Computed values

Crystal & Space group & System & Functional & Remark & Result \\
\hline
cubic ScAl & Pm$\bar{3}$m, No. 221 & dissolved Mg, rich limits set by the pure elements or spontaneous vacancies, ignoring other compounds & PBEsol on r2SCAN geometries & the same calculation in r2SCAN missed its lab check; this route is in doubt & activation energy for Sc-vacancy-mediated diffusion at equilibrium under Sc-rich conditions, referenced to the most stable site 4.13 eV; equilibrium activation energy for diffusion by the Al vacancy mechanism, relative to its most stable site (Sc-rich limit) 3.31 eV; equilibrium activation energy for diffusion by the Sc vacancy mechanism, relative to its most stable site (Al-rich limit) 1.96 eV; activation energy for Al-vacancy-mediated diffusion at equilibrium under Al-rich conditions, referenced to the most stable site 4.88 eV \\
hexagonal TaN & P$\bar{6}$m2, No. 187 & vacancy-assisted bismuth migration, on Ta's site, paired with a vacancy of Ta & RPBE on r2SCAN geometries & not checked against measurements; a structure wasn't relaxed in its final electronic state; activation energies built on it missed their lab check & activation energy for migration within the (001) plane 3.72 eV; upper limit on the migration energy for diffusion in all three dimensions 4.05 eV; energy of the highest solute–vacancy exchange transition state above the lowest-energy solute–vacancy pair 1.82 eV \\
cubic Mo$_{3}$Si & Pm$\bar{3}$n, No. 223 & dissolved Na, rich limits set by the pure elements or spontaneous vacancies, ignoring other compounds & optB86b-vdW on r2SCAN geometries & the same calculation in r2SCAN missed its lab check & activation energy for Mo-vacancy-mediated diffusion at equilibrium under Mo-rich conditions, referenced to the most stable site 4.53 eV; equilibrium activation energy for diffusion by the Mo vacancy mechanism, relative to its most stable site (Si-rich limit) 4.13 eV \\
amorphous In-Ga-Zn oxide (In:Ga:Zn = 1:2:1) & - & O atom (bonded to 3 Ga; 2.43 Å from the defect) at interstitial H (charge +1; as a hydroxyl; nearest metals Ga at 2.5 Å, In at 2.7 Å, In at 3.0 Å, Zn at 3.0 Å and Ga at 3.1 Å) & HSE06 on r2SCAN geometries & such values missed their lab check; a learned potential made the glass & ¹⁷O quadrupole coupling C_Q (eQV_zz/h) 4.13 MHz \\
α-cristobalite SiO$_{2}$(101) terminated by 4.9 non-geminal single silanol groups per nm² & - & reaction O-Mn(EtCp)* + HCOOH → O-Mn(O2CH)* + EtCpH (co-reactant's ligand exchange; following O-H* + Mn(EtCp)2 → O-Mn(EtCp)* + EtCpH; the grafted Mn is bonded to one O and one OH of the surface), 1.63 nm² cell & r2SCAN+rVV10 & this method missed its lab check on barriers & activation barrier relative to the adsorbed state 0.42 eV; E$_{TS}$ relative to separated reactants -0.63 eV; reverse activation energy from the adsorbed products 0.72 eV; ΔE‡_overall, largest rise from any state to a subsequent one, desorption step included 0.93 eV \\
Si$_{0.5}$Ge$_{0.5}$(100) decorated with OH on each dimer's Si atom and H on its Ge atom, zigzag along the row & - & band of the antisymmetric deformation of CH3 bonded to N (12 modes per cell) at the reacting site after the step O-H* + Hf(NMe2)4 → O-Hf(NMe2)3* + HNMe2, 1.2 nm² cell & r2SCAN+rVV10 & one random arrangement of the alloy; the product may have lower forms & minimum harmonic wavenumber among the band's modes 1438 cm^-1; maximum harmonic wavenumber among the band's modes 1508 cm^-1 \\
single Co adatom on NH-covered TiN(111) (θ_NH = 1 ML, occupying the next N layer's sites) & - & - & rev-vdW-DF2 & the same calculation in r2SCAN+rVV10 missed its lab check on barriers; the adatom is metastable, as it's lower once it enters or rearranges the surface; it may sink or react before it hops; it has partly or wholly broken a bond of the surface; an idealized termination & ΔE$_{hop}$, easy direction 0.627 eV \\
cubic Mg$_{3}$CdTe$_{4}$ & P$\bar{4}$3m, No. 215 & F$_\text{i}$, an ordered alloy & r2SCAN+rVV10 & a lower state may be missing & unpaired-electron count n$_{unp}$ at a net charge of +1 0.0; unpaired-electron count n$_{unp}$ at a net charge of 0 1; unpaired-electron count n$_{unp}$ at a net charge of -1 0.0 \\
bilayer of BiTeI (I-Bi-Te from the bottom) on BiTeI (Te-Bi-I from the bottom) in AbC AbC stacking & - & sites lettered from the bottom, anions in capitals & rev-vdW-DF2 & not checked against measurements; sensitive to the choice of valence shells & perpendicular distance between facing atomic planes of neighbouring layers 3.272 Å \\
clean MgO(100) surface & - & ligand transfer O* + PF5 → O-PF4* + F*, which hands F to a top Mg atom (originally bonded to 5 O), 1.41 nm² cell & rev-vdW-DF2//r2SCAN+rVV10 & not checked against measurements & adsorption energy before reaction (negative if bound) -2.48 eV \\
clean Rh(111) & - & ordered monolayer of the phosphonic acid C6H7O3P (R-PO(OH)2 → RPO3H* + ½ H2, R = phenyl), 4.02 molecules per nm², 2 per cell & optB88-vdW on rev-vdW-DF2 geometries & not checked against measurements; noisy by about 0.05 eV & work function of the unfunctionalized surface 5.45 eV \\
monoclinic ZrO$_{2}$ & P2$_{1}$/c, No. 14 & W$_\text{Zr}$, charge 0, spin 1, about C1 symmetry, nucleus: W with 7 O at 2.02 to 2.20 Å, part of the defect and with the most spin & DD-PBE0 on HSE06 geometries & transition-metal guests' couplings missed their lab check; much of the isotropic part may be the PAW potential's error; the PAW potential made test molecules' isotropic parts too large; the orbital term is left out, and may be large; the isotropic part lacks core polarization & tungsten-183 isotropic HFCC -191 MHz \\
F_O-doped Zn$_{2}$SnO$_{4}$ (P$_{4122}$) at 1.56% O-site occupancy, 7.7×10²⁰ cm⁻³ & - & periodic array of neutral dopants, site beside 3 Zn and 1 Sn, at the undoped r2SCAN lattice, site symmetry 1, no spin-orbit coupling & LAK on r2SCAN geometries & the same calculation in HSE06 missed its lab check; another form is close in energy, and other methods may prefer it & calculated bandgap shift upon doping, measured between the host-like band edges -0.050 eV \\
otherwise hydrogen-covered silicon (001)-(2×1) surface & - & reaction GeH3SiH3(g) → GeH3* + SiH3* (dissociative adsorption) at neighbouring atoms of two dimers in one row (bare Si and bare Si), 2.36 nm² cell & rev-vdW-DF2//r2SCAN+rVV10 & not checked against measurements; other bonds change too; the product isn't quite the equation's & E(product) − E(separated reactants) -1.49 eV \\
amorphous InGaZnO4 & - & reaction In-O + NH3 → In-NH2 + H-O of one molecule with one In-O bond, at one 2.27 Å bond picked for a low product, with the attacked In bonded to 5 O, and the leaving O to 1 Ga, 2 Zn and 1 In at angles of 90°, 95° and 118° to the bond & r2SCAN+rVV10 & barely checked against measurements; a learned potential made the glass; other bonds change too; probably about 0.2 eV too low, to judge by coupled cluster on molecules; the search is unsure in glasses with a metal; includes the molecule's move from another atom, where it may react more easily; the attacked bond doesn't fully break & barrier height from the molecule's lowest-energy configuration adjacent to the bond 1.95 eV \\
hexagonal BN & - & N$_\text{B}$–V$_\text{B}$ center, at the measured lattice, charge 0, spin 1/2, about Cs symmetry, nucleus: N with 3 B at 1.44 to 1.49 Å, 2.46 Å from the atom with the most spin & PBEsol on HSE06 geometries & the sign means little, as η is near 1 & C$_{Q}$(¹⁴N) 0.11 MHz \\
HCOOH* → HCO* + OH* on PF$_{3}$-precovered Ir(111) (2.9 PF$_{3}$/nm²) & - & 1.03 nm² cell & rev-vdW-DF2 & not checked against measurements & reaction energy with each species adsorbed separately 0.15 eV \\
wurtzite ZnO & P63mc & Cu on Zn's site next to Mg on Zn's site, charge 0, spin 1/2, about C1 symmetry, nucleus: Cu with 4 O at 1.89 to 2.04 Å, part of the defect and with the most spin & HSE06 hybrid DFT & transition-metal guests' couplings missed their lab check; the orbital term is left out, and may be large & ⁶³Cu anisotropic hyperfine constant b (A∥ = a + 2b) 285 MHz \\
COOH on Ru(0001) with 1.9 preadsorbed MeCp ligands per nm² & - & 1.59 nm² cell & rev-vdW-DF2 & - & net Bader charge of the adsorbate -0.50 e; adsorption-induced work function change 0.11 eV; highest harmonic wavenumber of the adsorbate 3476 cm^-1 \\
hydroxylated (0001) surface of hexagonal La$_{2}$O$_{3}$ with 10.0 OH groups per nm² & - & Al atom (in C2H6AlO; bonded to O and C, and to 2 O of the surface) of the adsorbed product of the step O-AlEt2* + H2O → O-AlEt(OH)* + C2H6 (earlier: AlEt3 monomer binds at O-H and loses Et as C2H6), coverage 0.83 per nm² & r2SCAN on r2SCAN+rVV10 geometries & one of several forms of this termination; the surface is metastable, as it has a lower form; the product may have lower forms; a little less sure, as it converged slowly & Q$_{Bader}$ of Al (final state, incl. core-hole charge) 2.73 e; ΔN$_{Bader}$ of the adsorbate (core-hole state minus ground state, overestimates charge transfer) 0.31 \\
a-In–Ga–Zn–O with cation ratio In:Ga:Zn = 10:1:1 & - & O atom (bonded to 4 In; to 3 In without the defect; 2.80 Å from the defect) at an O vacancy with one H 2.3 Å away (charge -1; as H on metal; the missing O was bonded to 3 In; the metals nearest to the vacant site are In at 1.5 Å, In at 1.9 Å, In at 2.3 Å, In at 3.1 Å and In at 3.5 Å) & LAK on r2SCAN geometries & such values missed their lab check; a learned potential made the glass; it may ionize in a larger cell; metals trap two of the electrons, and in HSE06 such forms are almost never as stable as charge +1 & ¹⁷O quadrupole coupling C_Q (eQV_zz/h) 2.78 MHz \\
PtCl2(CO)2 + HBr → PtBrCl(CO)2 + HCl (gas-phase protonolysis) & - & - & CCSD(T)//ωB97X-D3(BJ) & the same calculation in ωB97M-V missed its lab check on transition metals' reaction enthalpies & enthalpy of reaction at 298 K -23.1 kJ mol⁻¹ \\
wurtzite BeO & P6$_{3}$mc, No. 186 & Ru$_\text{i}$ diffusion, path: the lowest for long-range travel within one plane, charge +1 & DFT (PBEsol) & not checked against measurements & migration energy 1.15 eV \\
Cd-doped wurtzite ZnS with Cd on 8.33% of cation sites & - & stress-free, one quasi-random Zn44Cd4S48 cell & DFT-LDA & not checked against measurements & a-axis length 3.766 Å; cell length c 6.184 Å \\